Formula; Symmetry; Theory; Remark; Result
Pr4Si3S12; R3c, No. 161; DFT-r2SCAN; 4f levels left out; "rate of change of the band gap with pressure 2.3 meV/GPa; computed ∂Eg/∂(ln V) -0.13 eV; computed dE_g^dir/d ln V -0.13 eV; bulk modulus under hydrostatic loading 58.6 GPa"
InGeS3; C2/m; r2SCAN+rVV10; -; "rate of change of the band gap with pressure 10.7 meV/GPa; computed ∂Eg/∂(ln V) -0.31 eV; computed dE_g^dir/d ln V 0.24 eV; bulk modulus under hydrostatic loading 29.0 GPa"
Na6Fe2(CO3)4(SO4); Fddd; r2SCAN+U; -; "rate of change of the band gap with pressure -13.0 meV/GPa; computed ∂Eg/∂(ln V) 0.81 eV; computed dE_g^dir/d ln V 0.81 eV; logarithmic volume derivative of the magnetic moment 0.01; bulk modulus under hydrostatic loading 62.1 GPa"
CHCuN7; P212121, No. 19; r2SCAN+rVV10; -; "rate of change of the band gap with pressure -9.9 meV/GPa; computed ∂Eg/∂(ln V) 0.26 eV; computed dE_g^dir/d ln V 0.15 eV; logarithmic volume derivative of the magnetic moment 0.04; bulk modulus under hydrostatic loading 26.6 GPa"